Simulation summary

rutile germania (P4₂/mnm) ((001) in-plane biaxial strain of +2%) was studied in PBE, where its relative change in the (001) interplanar spacing equals -1.113 %.
Within PBE, O10 Sr4 V3 (I4/mmm) ((001) in-plane biaxial strain of -1%) is found to have a relative change in the (001) interplanar spacing of 0.880 %.
Within PBE, Al4 Ni3 Pt1 (P4/mmm) ((001) in-plane biaxial strain of +2.4%) is found to have a relative change in the (001) interplanar spacing of -3.787 %.
B1 Sc1 Se3 (I4̄m2) ((001) in-plane biaxial strain of -1.5%) was studied in PBE, where its relative change in the (001) interplanar spacing equals 0.636 %.
Within PBE, O6 Re1 W1 (P4/mmm) ((001) in-plane biaxial strain of -0.75%) is found to have a relative change in the (001) interplanar spacing of 0.113 %.
Ge3 Mo5 (I4/mcm) ((001) in-plane biaxial strain of +0.8%) was studied in PBE, where its relative change in the (001) interplanar spacing equals -0.619 %.
Within PBEsol, As2 Sb2 Zn4 Zr1 (P4/mmm) ((001) in-plane biaxial strain of -3%) is found to have a relative change in the (001) interplanar spacing of 1.936 %.
Within LDA, Fe1 Mn1 Ni6 (P4/mmm) ((001) in-plane biaxial strain of -0.8%) is found to have a relative change in the (001) interplanar spacing of 0.906 %.
Within PBEsol, Co2HfSi2 (I4/mmm) (+2.4% biaxial strain in the (001) plane) is found to have a relative change in the (001) interplanar spacing of -2.033 %.
Within PBE, TiWAl6 (P4/mmm) (-2.4% biaxial strain in the (001) plane) is found to have a relative change in the (001) interplanar spacing of 0.983 %.
Within r2SCAN, Rh2 Sn1 V1 (I4/mmm) ((001) in-plane biaxial strain of +1%) is found to have a relative change in the (001) interplanar spacing of -1.080 %.
BaCrO2 (P4/mmm) (-2% biaxial strain in the (001) plane) was studied in PBE, where its relative change in the (001) interplanar spacing equals 1.907 %.
Within PBE+D3(BJ), Hg1 I4 Mg1 (P4̄m2) ((001) in-plane biaxial strain of +0.75%) is found to have a relative change in the (001) interplanar spacing of -0.981 %.
Cu2 Sb2 Sr1 (P4/nmm) ((001) in-plane biaxial strain of +0.5%) was studied in r2SCAN, where its relative change in the (001) interplanar spacing equals -0.518 %.
Within PBE, Ce1 Cu2 Ge2 (I4/mmm) ((001) in-plane biaxial strain of +1.5%) is found to have a relative change in the (001) interplanar spacing of -1.526 %.
Within PBEsol, strontium aluminum tantalate (Sr₂AlTaO₆) (P4/mmm) ((001) in-plane biaxial strain of -2%) is found to have a relative change in the (001) interplanar spacing of 1.471 %.
TiWRu2 (P4/mmm) (-1.5% biaxial strain in the (001) plane) was studied in PBEsol, where its relative change in the (001) interplanar spacing equals 1.818 %.
Mo1 O6 W1 (P4cc) ((001) in-plane biaxial strain of -1.5%) was studied in r2SCAN, where its relative change in the (001) interplanar spacing equals 0.818 %.
C1 In2 K1 Sb1 (P4mm) ((001) in-plane biaxial strain of -1.5%) was studied in r2SCAN, where its relative change in the (001) interplanar spacing equals 2.596 %.
silver tetrafluoroaurate (AgAuF₄) (I4/mcm) ((001) in-plane biaxial strain of +1%) was studied in r2SCAN, where its relative change in the (001) interplanar spacing equals -1.177 %.
beta-molybdenum digermanide ((001) in-plane biaxial strain of +0.5%) was studied in PBEsol, where its relative change in the (001) interplanar spacing equals -0.235 %.
SrRuO3 (I4/mcm) (+1.6% biaxial strain in the (001) plane) was studied in PBEsol, where its relative change in the (001) interplanar spacing equals -1.379 %.
Within r2SCAN, Nb2 Ru5 Ta2 Ti1 (P4/mmm) ((001) in-plane biaxial strain of +3%) is found to have a relative change in the (001) interplanar spacing of -4.337 %.
Ag1 In4 Ni1 (I422) ((001) in-plane biaxial strain of +0.5%) was studied in PBE, where its relative change in the (001) interplanar spacing equals -0.472 %.